First-principles data

amorphous InGaZnO4 with a low mass density of 5.53 g cm⁻³, In atom (bonded to 5 O at 2.10 to 2.27 Å), defect-free, quenched sample 4
functional: HSE06 on r2SCAN geometries
remark: such values missed their lab check, which had only other elements; a learned potential made the glass
quadrupole coupling C_Q of ¹¹⁵In: 271 MHz